First-principles data

Within DFT (PBEsol), Cl substituting for S in a sheet of TaSSe (1 in 12) is found to have a substitution energy of -0.63 eV. Within DFT (PBEsol), In substituting for Ti in AlB2-type TiB2 (P6/mmm) (1 in 8) is found to have a substitution energy of 6.89 eV. A Ni_{Pt} center (site 1 of 2) in D0c Pt₃Al (1 in every 24 substituted) was studied in r²SCAN+rVV10, where its substitution energy equals 0.46 eV. A Cl_{S} center (3-fold site) in Chevrel-phase Mo₆TlS₈ (1 in every 16 substituted) was studied in r2SCAN meta-GGA, where its substitution energy equals -0.47 eV. A Pd_{Cu} center in Mg₃Y₃Cu₂Zn (#157) (1 in every 6 substituted) was studied in r2SCAN meta-GGA, where its substitution energy equals -1.48 eV. An Ag_{Ir} center in Ti₃Ir₂Si₃ (#63) (1 in every 12 substituted) was studied in r²SCAN+D3(BJ), where its substitution energy equals 2.44 eV. A Mg_{Ti} center (6-fold site) in α-Ti₃AlC₂ (1 in every 24 substituted) was studied in PET-OMat-S (machine-learned potential), where its substitution energy equals 3.63 eV. Within r2SCAN meta-GGA, a Bi_{Si} center in Li₂CdSiO₄ (#31) (1 in every 4 substituted) (remark: doubtful: two programs disagree under PBEsol) is found to have a substitution energy of 8.10 eV.